At the BEEF-vdW level, neutral V_Cr in WMoCrC3 (space group P3m1, #156) (calculated in a cell of 24 atoms) (remark: doubtful: the average over energy may be far from the value at the Fermi level itself, and can even change the other way) shows a DOS near EF (about ±0.4 eV) of 0.382 states/eV per atom.
According to HSE12s, the BaMgCu2(11-20) surface (space group R-3m, #166) (slab thickness = 6.8 Å) (remark: doubtful) has a DOS near EF (about ±0.2 eV) of 0.451 states/eV per atom.
According to r²SCAN, a neutral Ga interstitial in La2Pd3Ga4Sn (space group P-4m2) (30-atom cell) has a max. displacement of host atoms of 2.534 angstrom.
At the revTPSS level, neutral V_As (site 1 of 3) in Al6PAs5 (space group P-4m2, #115) (supercell size: 48 atoms, reference: pure elements) (remark: doubtful: it includes the strain energy of another functional's geometry) shows an E_f of 4.10 eV.
According to HSE06, Hg_Cd in Mg2CdSe2Te (space group Cm, #8) (1 in every 6 substituted) (remark: doubtful: it includes the strain energy of another functional's geometry) has a ΔE_sub of 0.80 eV.
At the PBEsol level, ScAl2Te4 (space group Imma, #74) shows a DOS near EF (about ±0.4 eV) of 0.383 states/eV per atom.
At the SCAN+rVV10 level, Pb_In in ordered In0.5Ga0.5As0.5Sb0.5 (space group P3m1, #156) (1 in every 9 substituted) shows a computed energy separation between the highest filled and lowest empty states of 0.000 eV.
According to PBEsol, the Ru4FeGa5(110) surface (space group P4/mmm, #123) (slab thickness = 6.3 Å) has a surface energy σ of 1.85 J/m^2.